DFT results

crystal  symmetry  system  functional  remark  formation energy E_f [eV]
orthorhombic Si3Sn  Cmcm  neutral vacant silicon site (Va_Si) (next to 2 Si and 2 Sn), 32-atom cell, Si-rich  GGA-PBEsol  -  2.0
Nb6AlIn  Pm-3  neutral Al vacancy, 32-atom cell, from the pure elements  rSCAN  doubtful: it includes the strain energy of another functional's geometry  4.2
tetragonal HgMg2SeTe2  I-4m2  neutral mercury antisite on the magnesium site (Hg_Mg), under +2.4% of biaxial strain in the (001) plane (on the ordered crystal's own axes), 30-atom cell, from the pure elements  GGA-PBEsol  -  1.7
rhombohedral HfNb2Si4Ti  R3m  neutral vacant niobium site (Va_Nb) (site 1 of 2), 32-atom cell, from the pure elements  GGA-PBEsol  -  1.9
hexagonal PTi  P6_3/mmc  neutral interstitial hydrogen (H_i), 32-atom cell, P-rich  GGA-PBE  doubtful: it includes the strain energy of another functional's geometry  0.8
cubic Laves phase HfMo2  -  neutral molybdenum antisite on the hafnium site (Mo_Hf), 24-atom cell, Mo-rich  GGA-PBEsol  -  1.1
trigonal Al2GaSb3  P3m1  neutral vacant antimony site (Va_Sb) (next to 3 Al and 1 Ga), 24-atom cell, from the pure elements  GGA-PBE  -  3.1
MoSSe  P-6m2  neutral Se-on-S antisite, 24-atom cell, from the pure elements  vdW-DF2  doubtful: it includes the strain energy of another functional's geometry  1.0
tetragonal AsLiMn  P4/nmm  neutral vacant lithium site (Va_Li), 24-atom cell, from the pure elements  r²SCAN  doubtful: it includes the strain energy of another functional's geometry  1.7
Ta3Nb2C5  C2/m  neutral C vacancy (site 1 of 3), 30-atom cell, from the pure elements  r²SCAN  doubtful: it includes the strain energy of another functional's geometry  0.4
rhombohedral Al2LaO6Y  R32  neutral vacant yttrium site (Va_Y), 40-atom cell, from the pure elements  GGA-PBEsol  -  12.1
trigonal Ge3Si7Sn2  P3m1  neutral germanium antisite on the silicon site (Ge_Si) (site 7 of 7), 36-atom cell, from the pure elements  MACE-MPA-0 (machine-learned potential)  -  -0.1